Computed values

β-tellurium trioxide, under biaxial strain of -4.5% in the (11-20) plane, other dimensions fixed by r²SCAN => low-frequency dielectric constant 12.0
AsBaCs [P4/nmm] by GGA-PBEsol (remark: doubtful) => low-frequency dielectric constant 11.0
In2STe2 [Cm] by r²SCAN => low-frequency dielectric constant 12.0
AlHKP [P63mc] by GGA-PBEsol => low-frequency dielectric constant 8.4